DFT results

With DFT (r2SCAN), we obtain for Pb3GeSn2S2Se4 (Amm2) (remark: doubtful: the cell and its end members may not have kept one structure) a formation energy referenced to the I4mm phases of Pb2SnSSe2 and Ge2SnSSe2 of 1.505 meV per atom.